Crystal	Space group	Theory	Total magnetic moment per atom [μB/atom]
Co2LaRu	R3m, no. 160	AM05	0.61